Crystal & Space group & expt. & Functional & Result \\
\hline
In$_4$BeZn$_2$Te$_9$ & C2 & - & HSE06 & computed E$_g$ (direct) 1.70 eV \\
Ni9O10 & P-1 & - & r2SCAN+U & computed E$_g$ (direct) 0.50 eV \\
ZnGeF4 & R-3m & - & r2SCAN & computed E$_g$ (direct) 4.68 eV \\
scandium fluoride (ScF$_3$) & P6$_3$22 & - & HSE06 & computed E$_g$ (direct) 9.13 eV \\
MoNbKO$_6$ & P4bm & - & HSE06 & computed E$_g$ (direct) 1.71 eV \\
Se$_4$Br$_2$ & C2 & - & HSE06 & computed E$_g$ (direct) 1.61 eV \\
CaNaSb & P$\bar{6}$2m & - & HSE06 & computed E$_g$ (direct) 1.49 eV \\
BiMn$_2$BaAs & I4mm & - & HSE06 & computed E$_g$ (direct) 0.83 eV \\
Sc$_2$Co$_2$Se$_5$ & Cm & - & r2SCAN+rVV10 & computed E$_g$ (direct) 0.80 eV \\
K2GeH6 & Fm-3m & - & HSE06 & computed E$_g$ (direct) 2.44 eV \\
anti-La2O3-type Mg$_3$Sb$_2$ & - & band gap 0.82 eV (hexagonal), density 4.01 g/cm³ (α, calculated from X-ray cell) & r2SCANh & computed E$_g$ (direct) 2.16 eV; computed fundamental gap including spin–orbit effects 0.83 eV; density 4.03 g/cm^3; energy above the convex hull of competing phases 21 meV/atom \\
BeSrRb$_2$H$_6$ & Cmc2$_1$ & - & r2SCAN & computed E$_g$ (direct) 3.31 eV \\
KYbZnTa2N5 & Cc & - & HSE06 & computed E$_g$ (direct) 1.67 eV; density 7.48 g/cm^3; energy above the convex hull of competing phases 130 meV/atom \\
HfScLaO$_5$ & I4/mmm & - & r2SCAN & computed E$_g$ (direct) 3.29 eV \\
Ta$_2$Os$_2$Ir$_4$GaCu$_3$S$_{16}$ & I$\bar{4}$2m & - & HSE06 & computed E$_g$ (direct) 1.13 eV; computed fundamental gap including spin–orbit effects 1.04 eV; density 7.75 g/cm^3; energy above the convex hull of competing phases 86 meV/atom \\
Y4Co3MnO14 & R-3m & - & r2SCANh & computed E$_g$ (direct) 2.08 eV; density 5.72 g/cm^3; energy above the convex hull of competing phases 46 meV/atom \\